Computed values

crystal & symmetry & case & theory & remark & result \\
\hline
NiRh2O4 & I41/amd & As substituting for O, 1 in 16 & SOGGA & - & density of electronic states g(E) within roughly 0.4 eV on either side of the Fermi level 0.650 states/eV per atom; spin polarisation of the electronic states near the Fermi level -38.86 %; net spin magnetization integrated over the cell 6.806 μ_B; maximum spin magnetic moment on a single atom 1.329 μ_B \\
WCo2Pt & I-4m2, #119 & - & r2SCAN meta-GGA & - & density of electronic states g(E) within roughly 0.4 eV on either side of the Fermi level 0.625 states/eV per atom; spin polarisation of the electronic states near the Fermi level -1.62 %; maximum spin magnetic moment on a single atom 1.665 μ_B \\
body-centered cubic niobium metal & - & - & HSE06 hybrid DFT & - & density of electronic states g(E) within roughly 0.4 eV on either side of the Fermi level 1.160 states/eV per atom \\
InBPAs & Pmm2, #25 & neutral indium-on-phosphorus antisite defect (In_P), 32-atom simulation cell & HSE12s & - & density of electronic states g(E) within roughly 0.4 eV on either side of the Fermi level 0.068 states/eV per atom \\
HfTa2Nb3N6 & P-6m2, #187 & neutral carbon at an interstitial site (C_i), 48-atom simulation cell & GGA-PBEsol & - & density of electronic states g(E) within roughly 0.4 eV on either side of the Fermi level 0.237 states/eV per atom \\
CrAl & Imma, #74 & neutral chromium-site vacancy (V_Cr), 36-atom simulation cell & r2SCAN meta-GGA & doubtful & density of electronic states g(E) within roughly 0.4 eV on either side of the Fermi level 0.544 states/eV per atom; spin polarisation of the electronic states near the Fermi level -2.83 %; net spin magnetization integrated over the cell 2.84 μ_B; maximum spin magnetic moment on a single atom 2.445 μ_B \\
LaRuPd2Al4 & R-3m, #166 & neutral lanthanum-site vacancy (V_La), 32-atom simulation cell & r2SCAN+SOC & - & density of electronic states g(E) within roughly 0.4 eV on either side of the Fermi level 0.368 states/eV per atom \\
tantalum(IV) sulfide (TaS2) & R-3m, #166 & - & r2SCAN+D3(BJ) & - & density of electronic states g(E) within roughly 0.4 eV on either side of the Fermi level 0.447 states/eV per atom \\
LaAu4Ga3 & P4/mmm & - & SG4 & - & density of electronic states g(E) within roughly 0.4 eV on either side of the Fermi level 0.437 states/eV per atom \\
Pt3Cu4 & R3, #146 & zinc dopant on a platinum site (Zn_Pt), dopant: Zn, 16.7% & r2SCAN meta-GGA & - & density of electronic states g(E) within roughly 0.4 eV on either side of the Fermi level 0.400 states/eV per atom \\
ZrGaAl2 & I4/mmm, #139 & tin dopant on a gallium site (Sn_Ga), 1 of 9 replaced & HSE06 hybrid DFT & - & density of electronic states g(E) within roughly 0.4 eV on either side of the Fermi level 0.245 states/eV per atom \\
Pt2NiSi4 & R-3m, #166 & neutral platinum-on-silicon antisite defect (Pt_Si) (9-fold site), 28-atom simulation cell & r2SCAN+SOC & - & density of electronic states g(E) within roughly 0.4 eV on either side of the Fermi level 0.338 states/eV per atom \\
Sn4Si2Ge5N & Amm2, #38 & two solute atoms far from each other & GGA-PBEsol & - & density of electronic states g(E) within roughly 0.4 eV on either side of the Fermi level 0.209 states/eV per atom \\
Ca2Au4Ga3Sn & C222, #21 & zinc dopant on a gold site (Zn_Au) (site 3 of 3), 1 of 12 replaced & r2SCAN meta-GGA & - & density of electronic states g(E) within roughly 0.4 eV on either side of the Fermi level 0.377 states/eV per atom \\
PdNi7 & Fm-3m, #225 & neutral nickel-site vacancy (V_Ni) (next to 12 Ni), 32-atom simulation cell & GGA-PBEsol & - & density of electronic states g(E) within roughly 0.4 eV on either side of the Fermi level 1.510 states/eV per atom; spin polarisation of the electronic states near the Fermi level -63.20 %; net spin magnetization integrated over the cell 18.27 μ_B; maximum spin magnetic moment on a single atom 0.761 μ_B \\
LiBa3Ru2O9 & P-3m1, #164 & - & vdW-DF3-opt1 & - & density of electronic states g(E) within roughly 0.4 eV on either side of the Fermi level 0.622 states/eV per atom \\
TiCr2 & Fd-3m & Mn substituting for Cr, 1 in 16 & TM & - & density of electronic states g(E) within roughly 0.4 eV on either side of the Fermi level 0.644 states/eV per atom \\
Nb2Cu3Al & P6_3/mmc, #194 & hafnium dopant on a niobium site (Hf_Nb), 1 of 12 replaced & r2SCAN meta-GGA & - & density of electronic states g(E) within roughly 0.4 eV on either side of the Fermi level 0.743 states/eV per atom; spin polarisation of the electronic states near the Fermi level -38.09 %; maximum spin magnetic moment on a single atom 0.837 μ_B \\
D019 WIr3 & - & arsenic dopant on a tungsten site (As_W), 1 of 6 replaced & r2SCAN meta-GGA & - & density of electronic states g(E) within roughly 0.4 eV on either side of the Fermi level 0.545 states/eV per atom \\
TiAl2 & Cmmm, #65 & silver dopant on a titanium site (Ag_Ti), dopant: Ag, 8.33% & mBEEF & - & density of electronic states g(E) within roughly 0.4 eV on either side of the Fermi level 0.452 states/eV per atom \\
Rh3Al2Pt22 & P1, #1 & two solute atoms far from each other & r2SCAN meta-GGA & - & density of electronic states g(E) within roughly 0.4 eV on either side of the Fermi level 1.158 states/eV per atom \\
BaZn2Sb2 & P-3m1 & - & GGA-PBEsol & - & density of electronic states g(E) within roughly 0.4 eV on either side of the Fermi level 0.084 states/eV per atom \\
V3Co13 & Amm2, #38 & neutral cobalt-site vacancy (v_Co) (site 6 of 7), 32-atom simulation cell & BEEF-vdW & doubtful & density of electronic states g(E) within roughly 0.4 eV on either side of the Fermi level 1.257 states/eV per atom; spin polarisation of the electronic states near the Fermi level -34.37 %; net spin magnetization integrated over the cell 21.35 μ_B; maximum spin magnetic moment on a single atom 1.480 μ_B \\
MgRh2Bi4 & R-3m, #166 & - & GGA-PBEsol & - & density of electronic states g(E) within roughly 0.4 eV on either side of the Fermi level 0.532 states/eV per atom \\